Simulation summary

Formula; Case; Theory; Remark; Binding energy of occupied level 11 (counted from the highest, with levels of like energy grouped) [eV]; Binding energy of occupied level 12 (counted from the highest, with levels of like energy grouped) [eV]; Binding energy of occupied level 13 (counted from the highest, with levels of like energy grouped) [eV]; Binding energy of occupied level 14 (counted from the highest, with levels of like energy grouped) [eV]; Binding energy of occupied level 15 (counted from the highest, with levels of like energy grouped) [eV]
gaseous GeEt3Cl; name: chlorotriethylgermane; G0W0@ωB97X-D3(BJ)//ωB97X-D3(BJ); not checked against measurements; 20.3; 20.8; 24.0; 24.1; 24.5